DFT results

## CdSnSbAs (Cc)
DFT-r2SCAN results
net spin moment: 0.0 μ_B/atom

## KCdGeAs2 (P-1)
r2SCAN+rVV10 results
net spin moment: 0.0 μ_B/atom

## LaTiTaO6 (Pna2_1)
DFT-r2SCAN results
net spin moment: 0.0 μ_B/atom

## BaTi5O11 (P21/c)
DFT-r2SCAN results
net spin moment: 0.0 μ_B/atom

## Sr3Rh2O7 (Pbcn)
DFT-r2SCAN results
remark: the magnetic order is undecided
net spin moment: 0.2 μ_B/atom

## Li32Ta31SiO64 (Cm)
DFT-r2SCAN results
remark: the magnetic order is undecided
net spin moment: 0.0 μ_B/atom

## rubidium tungstate (C2/m)
DFT-r2SCAN results
net spin moment: 0.0 μ_B/atom

## Si2BP (I2_12_12_1)
DFT-r2SCAN results
net spin moment: 0.0 μ_B/atom

## NaYW2O8 (C2/m)
DFT-r2SCAN results
net spin moment: 0.0 μ_B/atom

## Sr3Al3N5 (P-1)
DFT-HSE06 results
net spin moment: 0.0 μ_B/atom

## SrTa44B90 (C2/m)
DFT-r2SCAN results
net spin moment: 0.0 μ_B/atom

## Nb3Ga (P4_2/n)
r2SCAN+rVV10 results
net spin moment: 0.0 μ_B/atom

## Au2TiAl (Fm-3m)
DFT-PBEsol results
net spin moment: 0.0 μ_B/atom

## CaLa5S8 (I-4)
DFT-r2SCAN results
net spin moment: 0.0 μ_B/atom

## Bi11Sc12O44(PO4) (C2)
r2SCANh results
net spin moment: 0.0 μ_B/atom

## ordered AgIn0.5Ga0.5Se0.5S1.5 (P1)
DFT-r2SCAN results
net spin moment: 0.0 μ_B/atom

## Sc7In8HfSe16 (C2/m)
HSEsol results
net spin moment: 0.0 μ_B/atom

## Ba2MgSn6 (P-3m1)
DFT-r2SCAN results
net spin moment: 0.0 μ_B/atom

## ordered PbZr0.75Ti0.25O3 (Pm)
DFT-HSE06 results
net spin moment: 0.0 μ_B/atom

## Pt3Si (Pnma)
DFT-PBEsol results
net spin moment: 0.0 μ_B/atom

## Hg2Sn3S8 (C2/m)
HSE06+D3 results
net spin moment: 0.0 μ_B/atom

## Y5Al3C4 (P4/mbm)
r2SCAN+rVV10 results
net spin moment: 0.0 μ_B/atom

## SnSb2Te4 (R-3m)
HSE06+D3 results
net spin moment: 0.0 μ_B/atom

## La5In2Ge (I4/mcm)
DFT-r2SCAN results
net spin moment: 0.2 μ_B/atom

## NpZnGe2 (P4/mmm)
DFT-r2SCAN results
net spin moment: 0.0 μ_B/atom

## Lu7TiTa8O32 (C2)
r2SCANh results
remark: the magnetic order is undecided
net spin moment: 0.0 μ_B/atom

## Ni3TeSe (R3)
r2SCAN+rVV10 results
net spin moment: 0.0 μ_B/atom

## Mn2Fe3Ga3 (Pmmm)
DFT-r2SCAN results
net spin moment: 1.7 μ_B/atom

## Hf2N2S (Immm)
DFT-r2SCAN results
net spin moment: 0.0 μ_B/atom

## InMo3Te3 (P6_3/m)
DFT-r2SCAN results
net spin moment: 0.0 μ_B/atom

## SrBiO2(NO3) (Cmcm)
DFT-r2SCAN results
net spin moment: 0.0 μ_B/atom

## La3Pt4Zn4 (Immm)
DFT-r2SCAN results
net spin moment: 0.0 μ_B/atom